Computed values

1. ScZrNi2Sn2 (space group P-4m2), (001) surface: PET-MAD E_ads(CH₄, molecular) (MLIP energies and geometries) -0.46 eV
2. LaIrIn (space group Pnma), (210) surface: PET-MAD E_ads(CH₄, molecular) (MLIP energies and geometries) -0.29 eV, E_ads(dissociated CH₄, adjacent fragments, MLIP//MLIP) -0.32 eV